Computed values

Crystal; Symmetry; System; Theory; Result
Cr6C5; C2/m; -; SevenNet-l3i5 (machine-learned potential); wavenumber of the lowest-lying optical phonon at the Brillouin zone centre (negative if imaginary) 89.29 cm⁻¹
LiLa2AuO2Te2; P-4m2; -; PBEsol; wavenumber of the lowest-lying optical phonon at the Brillouin zone centre (negative if imaginary) 39.51 cm⁻¹
Sc2NiCu2; I4/mmm; -; MACE-MPA-0 (machine-learned potential); wavenumber of the lowest-lying optical phonon at the Brillouin zone centre (negative if imaginary) 109.9 cm⁻¹
Nb3Si2; P4/mbm; -; PET-OMat-S (machine-learned potential); wavenumber of the lowest-lying optical phonon at the Brillouin zone centre (negative if imaginary) 93.94 cm⁻¹
GeTiO3; Amm2; -; PBEsol; "wavenumber of the lowest-lying optical phonon at the Brillouin zone centre (negative if imaginary) -175.3 cm⁻¹; direction-averaged optical dielectric constant 6.840; polarization-averaged long-wavelength refractive index 2.615"
PtAuSb2; P-3m1; -; LDA; wavenumber of the lowest-lying optical phonon at the Brillouin zone centre (negative if imaginary) 56.37 cm⁻¹
Ni3Ag; Pmm2; -; PBEsol; wavenumber of the lowest-lying optical phonon at the Brillouin zone centre (negative if imaginary) 105.7 cm⁻¹
LiBrF6; R-3m; -; HSE06; wavenumber of the lowest-lying optical phonon at the Brillouin zone centre (negative if imaginary) -180.9 cm⁻¹
YRu; P63/mmc; -; HSE06; wavenumber of the lowest-lying optical phonon at the Brillouin zone centre (negative if imaginary) 81.19 cm⁻¹
K2UO4 (potassium uranate); Cmmm; -; PBEsol; "wavenumber of the lowest-lying optical phonon at the Brillouin zone centre (negative if imaginary) 65.53 cm⁻¹; direction-averaged optical dielectric constant 2.962; polarization-averaged long-wavelength refractive index 1.721"
Mg2Cd2ZnSe5; Imm2; -; PET-OMat-S (machine-learned potential); wavenumber of the lowest-lying optical phonon at the Brillouin zone centre (negative if imaginary) 36.63 cm⁻¹
TiSnSe2Te2; P2/m; -; rVV10; wavenumber of the lowest-lying optical phonon at the Brillouin zone centre (negative if imaginary) 40.11 cm⁻¹
ordered GeS0.4Se0.2Te0.4; R-3m; -; PET-MAD-S 1.6 (machine-learned potential); wavenumber of the lowest-lying optical phonon at the Brillouin zone centre (negative if imaginary) -135.5 cm⁻¹
ordered In0.2Al0.4Ga0.4Sb0.6As0.4; Cm; -; SevenNet-l3i5 (machine-learned potential); wavenumber of the lowest-lying optical phonon at the Brillouin zone centre (negative if imaginary) 40.24 cm⁻¹
KH2PO3S; Cm; ε_biax = +1% in the (001) plane; PBEsol; "wavenumber of the lowest-lying optical phonon at the Brillouin zone centre (negative if imaginary) 78.12 cm⁻¹; direction-averaged optical dielectric constant 2.775; polarization-averaged long-wavelength refractive index 1.666"
Ti2CoAl3; Cmmm; -; MACE-MPA-0 (machine-learned potential); wavenumber of the lowest-lying optical phonon at the Brillouin zone centre (negative if imaginary) 81.12 cm⁻¹
ZrW2Se8; P-3m1; -; rVV10; wavenumber of the lowest-lying optical phonon at the Brillouin zone centre (negative if imaginary) -26.01 cm⁻¹
Pt3Ni7; Amm2; -; PET-OMat-S (machine-learned potential); wavenumber of the lowest-lying optical phonon at the Brillouin zone centre (negative if imaginary) 80.85 cm⁻¹
Co2Au6Ni; Fmmm; -; PET-OMat-S (machine-learned potential); wavenumber of the lowest-lying optical phonon at the Brillouin zone centre (negative if imaginary) 59.90 cm⁻¹
CeNiCd; P-62m; -; MACE-MPA-0 (machine-learned potential); wavenumber of the lowest-lying optical phonon at the Brillouin zone centre (negative if imaginary) 71.80 cm⁻¹
HfPtIn5; P4/mmm; -; HSE06; wavenumber of the lowest-lying optical phonon at the Brillouin zone centre (negative if imaginary) 56.85 cm⁻¹
BaSrCo2O6; P4/mmm; started as P4/mmm; SevenNet-0 (machine-learned potential); wavenumber of the lowest-lying optical phonon at the Brillouin zone centre (negative if imaginary) -282.9 cm⁻¹
vacancy-ordered double perovskite Cs2HfBr6; Fm-3m; -; PBEsol; "wavenumber of the lowest-lying optical phonon at the Brillouin zone centre (negative if imaginary) 30.44 cm⁻¹; direction-averaged optical dielectric constant 3.533; polarization-averaged long-wavelength refractive index 1.879; optical birefringence (extraordinary minus ordinary) 0.000"
Cu3AgCd2Si2Se8; C2; -; PET-OMAD-S (machine-learned potential); wavenumber of the lowest-lying optical phonon at the Brillouin zone centre (negative if imaginary) 32.16 cm⁻¹
GdBi2O4Cl; P4/mmm; -; PBE0; wavenumber of the lowest-lying optical phonon at the Brillouin zone centre (negative if imaginary) 56.30 cm⁻¹
RbMgAs; P4/nmm; -; PBEsol+D3(BJ); wavenumber of the lowest-lying optical phonon at the Brillouin zone centre (negative if imaginary) 74.08 cm⁻¹
Fe6Co; R-3m; -; MACE-MPA-0 (machine-learned potential); wavenumber of the lowest-lying optical phonon at the Brillouin zone centre (negative if imaginary) 176.3 cm⁻¹
CoAu5Al2Bi2; P3m1; -; MACE-MPA-0 (machine-learned potential); wavenumber of the lowest-lying optical phonon at the Brillouin zone centre (negative if imaginary) 17.47 cm⁻¹
ordered In0.5Ga0.5Bi; P3m1; -; PBEsol; wavenumber of the lowest-lying optical phonon at the Brillouin zone centre (negative if imaginary) 20.32 cm⁻¹
FePdNi; Imm2; -; PET-OMat-S (machine-learned potential); wavenumber of the lowest-lying optical phonon at the Brillouin zone centre (negative if imaginary) 158.9 cm⁻¹
Ca2AuP; R3m; -; N12; wavenumber of the lowest-lying optical phonon at the Brillouin zone centre (negative if imaginary) 69.10 cm⁻¹
Ba7GaBi2O2; I4/mmm; -; MACE-MPA-0 (machine-learned potential); wavenumber of the lowest-lying optical phonon at the Brillouin zone centre (negative if imaginary) 24.31 cm⁻¹